| crystal | case | theory | remark | ¹¹⁹Sn isotropic hyperfine parameter [MHz] | anisotropic ¹¹⁹Sn hyperfine coupling constant b (A∥ = a + 2b) [MHz] |
|---|---|---|---|---|---|
| rutile SnO2 | F_O-Ga_Sn associate, charge +1, spin 1/2, about Cs symmetry, nucleus: Sn with 6 O at 2.02 to 2.21 Å, 2.21 Å from the atom with the most spin | DD-PBE0 on HSE06 geometries | the isotropic part lacks core polarization | 109 | 6.04 |